{"compound": "V2NiP3", "space_group": "C2/m", "method": "DFT (r2SCAN)", "total magnetic moment per atom [Bohr magnetons per atom]": 0.00}
{"compound": "TaGaMnO6", "space_group": "P42nm, tetragonal", "method": "r2SCAN+U", "total magnetic moment per atom [Bohr magnetons per atom]": 0.00}
{"compound": "FeMn3P4", "space_group": "Pm, monoclinic", "method": "DFT (r2SCAN)", "total magnetic moment per atom [Bohr magnetons per atom]": 0.00}
{"compound": "PuLiKCl5", "space_group": "C2/c, monoclinic", "method": "r2SCAN+U", "total magnetic moment per atom [Bohr magnetons per atom]": 0.62}